When a Si-centred dangling bond with O₂Si back-bonds near the interface of SiO₂ grown on Si(110) (1.4 Å into the amorphous SiO2 from interface 1, total charge 0, reaction: Si-H + H2O → Si-OH + H2) is calculated with r²SCAN+rVV10 + transition-state theory with a kT/h prefactor (remark: one path at one site in one model; the products have a lower arrangement; not checked against measurements), the base-10 logarithm of the reverse rate constant (s⁻¹) including zero-point energy at 125 °C is -8.9 and the base-10 logarithm of the reverse rate constant (s⁻¹) including zero-point energy at 400 °C is 0.2.